Computed values

[PBEsol ΔSCF on r2SCAN+rVV10 geometries] monoclinic HfO2(001) after fluorination, with 7.6 F atoms/nm² in bridge sites, C atom (bonded to 3 H and Si; one of 3 alike) of intact adsorbed SiMe3(NMe2), θ = 0.95 nm⁻² (remark: its lab check passed, but had no case like this; one of several forms of this termination; the surface is metastable, as it has a lower form): C 1s binding energy (referenced to the vacuum level of the adsorbate-free surface, calibrated to one measured line) = 289.65 eV
[HSE06 ΔSCF on r2SCAN+rVV10 geometries] amorphous Al2O3 surface with OH at an areal density of 7.2 nm⁻², C atom (bonded to 3 H and C; one of 6 alike) of intact adsorbed 2,2,6,6-tetramethyl-3,5-heptanedione (enol), θ = 0.45 nm⁻² (remark: its lab check passed, but had no case like this; one small patch, and a learned potential made the glass; the surface is metastable, as it has a lower form): C 1s binding energy (referenced to the vacuum level of the adsorbate-free surface, calibrated to one measured line) = 290.11 eV
[r2SCAN ΔSCF on r2SCAN+rVV10 geometries] α-cristobalite SiO2 (101) with silanol number αOH = 4.9 nm⁻² (single silanols), C atom (in CH4Al; bonded to 3 H and Al) of the adsorbed product of the step O-AlMe(OiPr)* → O-AlHMe* + Me2C=O (earlier: AlMe2(OiPr) monomer binds at O-H and loses Me as CH4), θ = 0.61 nm⁻² (remark: its lab check passed, but had no case like this; the product may have lower forms): C 1s binding energy (referenced to the vacuum level of the adsorbate-free surface, calibrated to one measured line) = 288.92 eV
[PBEsol ΔSCF on r2SCAN+rVV10 geometries] pristine monoclinic ZrO2(-111), C atom (bonded to 3 H and C; one of 2 alike) of intact adsorbed AlMe2(OiPr), θ = 0.75 nm⁻² (remark: its lab check passed, but had no case like this): C 1s binding energy (referenced to the vacuum level of the adsorbate-free surface, calibrated to one measured line) = 289.74 eV
[PBEsol ΔSCF on r2SCAN+rVV10 geometries] Ru(0001) surface with a 1/4 ML p(2×2) oxygen adlayer in hcp hollow sites, C atom (bonded to H, 2 C and Pt) of intact adsorbed Pt(MeCp)Me3, θ = 0.99 nm⁻² (remark: its lab check passed, but had no case like this; partly dissociated, with a bond stretched by over 18%): C 1s core-level binding energy (CLBE, Fermi-level reference, aligned to one measured peak) = 283.76 eV